{"compound": "ZrAgZnSn", "space_group": "Pmmm", "system": "neutral Zr vacancy, 32-atom cell, from the pure elements", "method": "r2SCAN", "formation energy [eV]": 2.3}
{"compound": "MgSiO3 post-perovskite", "space_group": "Cmcm", "system": "Bi substituting for Si, 16.7% Bi", "method": "r2SCAN", "mean distance from the doped site to its 6 nearest neighbours [Å]": 2.373, "change in volume per atom [%]": 27.43}
{"compound": "orthorhombic HfCoSi", "space_group": "Pnma", "system": "substitutional Bi on the Co site (Bi_Co), substituted fraction x = 1/8", "method": "HSE06", "density of states within about 0.4 eV of the Fermi level [states/eV per atom]": 0.319}
{"compound": "tetragonal MnRh5In4", "space_group": "P4/mmm", "method": "HSE06", "computed band gap [eV]": 0.0}
{"compound": "orthorhombic silicon monoselenide", "space_group": "Cmc21", "system": "nanosheet, N = 3 layers", "method": "r²SCAN+D4", "mean electron effective mass [electron masses]": 0.31}
{"compound": "trigonal TlCdInBr6(11-20) surface", "space_group": "P312", "system": "thickness t = 7.0 Å", "method": "HISS", "computed band gap [eV]": 4.5}
{"compound": "hexagonal LuPtSn", "space_group": "P-62m", "method": "vdW-DF2", "density of states within about 0.2 eV of the Fermi level [states/eV per atom]": 0.335}
{"compound": "tetragonal Li2Cu2TiS4(001) surface", "space_group": "I-42m", "system": "thickness t = 5.6 Å", "method": "PBEsol", "surface energy [J/m²]": 0.4}
{"compound": "tetragonal Ca2CuAgCoO2S2", "space_group": "I-4m2", "method": "BEEF-vdW", "remark": "doubtful: it includes the strain energy of another functional's geometry", "energy of mixing from Ca2Cu2CoO2S2 and Ca2Ag2CoO2S2 in the I4/mmm structure [meV/atom]": 27.34}
{"compound": "tetragonal AgIn5Te8", "space_group": "P-42m", "system": "substitutional As on the Te site (As_Te) (next to 3 In), substituted fraction x = 1/16", "method": "LDA", "remark": "doubtful: it includes the strain energy of another functional's geometry", "substitution energy [eV]": 0.6}
{"compound": "tetragonal Ag4Al5", "space_group": "I4/mmm", "method": "PET-OMat-S (machine-learned potential)", "formation energy [eV per atom]": 0.0}
{"compound": "orthorhombic Co5B2P", "space_group": "Fmmm", "system": "substitutional Pd on the Co site (Pd_Co) (4-fold site), substituted fraction x = 1/20", "method": "HSE06", "remark": "doubtful: the cells may be in different spin or electronic states, so their differences needn't come from the stated change", "net spin moment of the cell [μB]": 24.86}